Simulation summary

| Compound | Space group | Case | Functional | Remark | Result |
|---|---|---|---|---|---|
| Hf3W3C2N4 | P321 | - | LDA | - | atomic volume 10.7 Å^3/atom |
| W2MoS6 | Cm | - | PBE+D3(BJ) | - | calculated maximum bandgap in the neighbourhood of the Fermi energy 0.872 eV; calculated electronic gap between occupied and empty levels 0.872 eV |
| WMoS4 | Pmmn | - | PBE+D3(BJ) | - | cell length a 3.152 Å; lattice constant b 12.10 Å; unit-cell parameter c 5.459 Å; mass per unit volume 6.510 g/cm³; mean nearest-neighbour distance 2.402 Å; mean interlayer d-spacing 6.050 Å |
| PbSiGe2 | Pmn2_1 | Bi_Pb, x_Bi = 12.5% | optB86b-vdW | - | density of states N(E) averaged over approximately E_F ± 0.4 eV 0.195 states/eV per atom |
| CoIr3Ga12 | Amm2 | - | LDA | doubtful: it includes the strain energy of another functional's geometry | enthalpy of mixing ΔH_mix from the P42/mnm end members IrGa3 and CoGa3 -1.383 meV atom⁻¹ |
| TiNbRu4Al2 | R-3m | V_Ti^0, 32-atom supercell | r²SCAN | doubtful | density of states N(E) averaged over approximately E_F ± 0.4 eV 0.556 states/eV per atom |
| VPtNi | Imm2 | (100) face, thickness t = 6.6 Å | GGA-PBEsol | - | density of states N(E) averaged over approximately E_F ± 0.2 eV 1.177 states/eV per atom |
| CsSbO3 | Pm-3m | - | MACE-MPA-0 (machine-learned potential) | - | bulk modulus B_0 93 GPa |